Simulation summary

With GFN1-xTB (tight binding), we obtain for ZrSi6C7 (I-4m2, #119) (remark: doubtful) a harmonic mean of the directional hole effective masses of 1.365 mₑ.